Calculated properties

Calculations on the reaction WF6 → WF5* + F* at a full inhibitor layer of bis(dimethylamino)dimethylsilane (bound by SiMe2(NMe2)2 + H* → SiC4H12N* + C2H7N; 2.1 per nm²) on non-crystalline SiO2 with 4.1 surface OH groups per square nanometer (1.45 nm² supercell) with r2SCAN+rVV10 (remark: not checked against measurements; an unconfirmed saddle; one patch of a glass that a learned potential made; the slab has a lower form) yield a ΔE‡ relative to the separated reactants of 1.05 eV, an Ea from the adsorbed state of 1.49 eV and a ΔETS = ETS(with inhibitor) − ETS(without inhibitor), best site on each surface of 0.77 eV.